DFT results

Task: estimate the HISS result for a sheet of PH4Br (P4/nmm) (3 layers).
Answer: electron affinity 3.2 eV

Task: estimate the TASK result for a (11-20) slab of SrRuNiO6 (No. 149) (10.0 Å film).
Answer: electron affinity 5.6 eV

Q: What does HISS give for a potassium substitutional on lithium (K_Li) in a sheet of Li2PdI6 (1 in 8)?
A: The electron affinity is 5.4 eV.

Task: estimate the DFT-HSE06 result for a (100) slab of Fr2PoCl4Br2 (No. 139) (7.7 Å film).
Answer: electron affinity 3.3 eV

Q: What does mTASK give for the (001) surface of RhSbS (P213) (12.0 Å film)?
A: The electron affinity is 4.1 eV.

Task: estimate the DFT-PBEsol result for a two-dimensional (2D) nanosheet of germanium monoxide (GeO) (No. 29) (2 layers).
Answer: electron affinity 3.0 eV

Q: What does SCAN+rVV10 give for the (110) surface of LiAlO2 (I41/amd) (5.5 Å film)?
A: The electron affinity is 1.8 eV.

Q: What does TPSS give for a two-dimensional (2D) nanosheet of In2Al2S3Se?
A: The electron affinity is 4.0 eV.

Q: What does DFT-PBEsol give for the (11-20) surface of Cd4HgSe5 (R3m) (8.6 Å film)?
A: The electron affinity is 4.5 eV.

Task: estimate the DFT-PBEsol result for the (11-20) surface of Cd4ZnO5 (R3m) (7.0 Å film).
Answer: electron affinity 5.1 eV

Task: estimate the HISS result for a sheet of ScClI2 (C2/m) (1 layer).
Answer: electron affinity 3.5 eV

Q: What does DFT-r2SCAN give for a sheet of CdSn2O2Br2?
A: The electron affinity is 3.3 eV.